Computed values

Ga₃SeS₂ [C2/m], biaxially strained by -0.8% in the (010) plane by HSE06@PBE → theoretical smallest valence-to-conduction band gap at the same k-point 2.026 eV
WSiC₂ [Cm], biaxially strained by -0.8% in the (001) plane by r2SCAN → a 14.23 Å, lattice constant b 3.086 Å, c 6.431 Å, ρ 8.525 g/cm3, average nearest-neighbour interatomic distance 1.902 Å, shortest bond length from Si to its first coordination sphere 1.835 Å